First-principles data

At the DFT (r2SCAN) level, H interstitial in a TiN(001)/amorphous SiO$_2$/TiN(001) stack containing 1.7 additional O per nm² (in the electrode, 3.2 Å from interface 1, 8.6×10¹³ cm⁻²) (remark: one site in one model) shows a length of the H atom's shortest bond, to Ti of 1.74 Å and a Bader charge of the H atom of -0.39 e.